DFT results

According to HSE06, zirconium on the niobium site (Zr$_{Nb}$) (next to 3 C and 3 N) in hexagonal TaNb$_{2}$CN$_{2}$ in P$\bar{6}$m2 (substitution level 1/16) (remark: doubtful: it includes the strain energy of another functional's geometry) has a substitution energy of -0.5 eV.
At the rMS-RPBEl level, copper on the nickel site (Cu$_{Ni}$) in monoclinic MgNiSi$_{3}$ in C2/m (substitution level 1/10) (remark: doubtful: it includes the strain energy of another functional's geometry) shows a substitution energy of 1.3 eV.
At the HSE06 level, zinc on the indium site (Zn$_{In}$) in tetragonal Ti$_{2}$MnIn in P4/mmm (substitution level 1/8) (remark: doubtful: it includes the strain energy of another functional's geometry) shows a substitution energy of -0.2 eV.
At the r2SCAN level, tantalum on the zirconium site (Ta$_{Zr}$) in hexagonal Sc$_{2}$ZrAl$_{6}$ in P6/mmm (substitution level 1/6) shows a substitution energy of 1.4 eV.
At the PBEsol level, titanium on the ruthenium site (Ti$_{Ru}$) in orthorhombic RuCuO$_{4}$ in Pnc2 (substitution level 1/4) (remark: doubtful) shows a substitution energy of -4.7 eV.
According to vdW-DF-C09, Ta substituting for W (site 2 of 2) in W2TiMoSe8 in Cm (1 in 4) (remark: doubtful: it includes the strain energy of another functional's geometry) has a substitution energy of -0.9 eV.
At the PET-OMat-S (machine-learned potential) level, tellurium on the phosphorus site (Te$_{P}$) in tetragonal Ta$_{4}$CoP in P4/mcc (substitution level 1/4) shows a substitution energy of 3.8 eV.
According to r2SCAN, titanium on the vanadium site (Ti$_{V}$) in orthorhombic NiVO$_{4}$ in Imma (substitution level 1/6) has a substitution energy of -0.4 eV.